{"compound": "Li2HgSiSSe3", "space_group": "P1", "system": "P1 order with 50% unlike pairs", "method": "GGA-PBEsol", "E_form [eV/atom]": -0.75}
{"compound": "Ta4CoNi", "space_group": "Cccm, no. 66", "method": "r²SCAN", "E_form [eV/atom]": -0.21}
{"compound": "Rb2Cu2STe", "space_group": "Amm2, no. 38", "method": "GGA-PBEsol", "E_form [eV/atom]": -0.60}
{"compound": "Mg2Cd2ZnS5", "space_group": "R3m", "method": "SCAN+rVV10", "remark": "doubtful: it includes the strain energy of another functional's geometry", "E_form [eV/atom]": -1.09}
{"compound": "InB6Sb7", "space_group": "R3, no. 146", "method": "r²SCAN", "E_form [eV/atom]": 0.35}
{"compound": "VTaMoIr", "space_group": "F-43m, no. 216", "method": "PET-OMat-S (machine-learned potential)", "E_form [eV/atom]": -0.34}
{"compound": "GeSc2S4", "space_group": "C2/m", "method": "GGA-PBEsol", "E_form [eV/atom]": -1.43}
{"compound": "PtPd2Sn", "space_group": "P4/mmm, no. 123", "method": "r²SCAN", "E_form [eV/atom]": -0.48}
{"compound": "Ag3RuF7", "space_group": "Cm, no. 8", "method": "HSE", "remark": "doubtful: it includes the strain energy of another functional's geometry", "E_form [eV/atom]": -1.47}
{"compound": "LaPtSn", "space_group": "F-43m, no. 216", "method": "r²SCAN", "E_form [eV/atom]": -1.01}
{"compound": "CoPtIr2Si4", "space_group": "Pm", "method": "GGA-PBEsol", "E_form [eV/atom]": -0.73}
{"compound": "Ru3Cu", "space_group": "Pmm2, no. 25", "method": "LAK", "remark": "doubtful: it includes the strain energy of another functional's geometry", "E_form [eV/atom]": 0.23}